Calculated properties

## Sc3MgC (C2/m)
DFT (r2SCAN) results
mean Sc Bader volume: 16.8 Å^3
mean Mg Bader volume: 30.4 Å^3
mean C Bader volume: 19.8 Å^3

## monoclinic bismuth oxysulfide (C2/c, #15)
DFT (r2SCAN) results
mean Bi Bader volume: 21.0 Å^3
mean O Bader volume: 14.3 Å^3
mean S Bader volume: 30.4 Å^3

## triclinic C$_{20}$H$_{22}$Br$_{2}$N$_{2}$O$_{2}$ (P$\bar{1}$, #2)
r²SCAN+rVV10 results
mean C Bader volume: 10.3 Å^3
mean H Bader volume: 5.1 Å^3
mean O Bader volume: 20.3 Å^3
mean N Bader volume: 11.0 Å^3
mean Br Bader volume: 39.9 Å^3

## orthorhombic TaNbRhPt (Pmmm, #47)
DFT (r2SCAN) results
mean Ta Bader volume: 13.7 Å^3
mean Nb Bader volume: 13.2 Å^3
mean Rh Bader volume: 16.9 Å^3
mean Pt Bader volume: 19.6 Å^3

## hexagonal CaRu$_{2}$Al$_{9}$ (P6/mmm, #191)
DFT (r2SCAN) results
mean Ca Bader volume: 14.6 Å^3
mean Ru Bader volume: 34.8 Å^3
mean Al Bader volume: 13.4 Å^3

## Ca2PdGa3Al4 (P-4m2)
DFT (r2SCAN) results
mean Ca Bader volume: 14.4 Å^3
mean Pd Bader volume: 27.8 Å^3
mean Ga Bader volume: 29.5 Å^3
mean Al Bader volume: 12.4 Å^3

## tetragonal BaNi$_{2}$SbAs (P4/nmm, #129)
DFT (r2SCAN) results
mean Ba Bader volume: 24.1 Å^3
mean Ni Bader volume: 15.2 Å^3
mean Sb Bader volume: 27.3 Å^3
mean As Bader volume: 20.8 Å^3

## monoclinic K$_{3}$Ce$_{2}$NpN$_{6}$ (C2/m, #12)
DFT (r2SCAN) results
mean K Bader volume: 19.9 Å^3
mean Ce Bader volume: 17.6 Å^3
mean Np Bader volume: 14.8 Å^3
mean N Bader volume: 16.5 Å^3